First-principles data

Crystal & Space group & Case & Theory & Result \\
\hline
CsCdZn3Ga3Al2Te3Se9 & P1 & - & r²SCAN+rVV10 & shear modulus 21 GPa; Young's modulus 53 GPa \\
(001)-oriented Ru$_4$Y$_5$Te$_5$ surface & P4/n & - & r²SCAN+rVV10 & surface energy 0.78 J/m2 \\
La$_2$GeS & R$\bar{3}$m & - & r²SCAN+rVV10 & theoretical band gap 0.00 eV \\
Sn$_4$SbTe$_2$ & R$\bar{3}$m & spin polarization neglected & r²SCAN & formation energy -0.13 eV/atom \\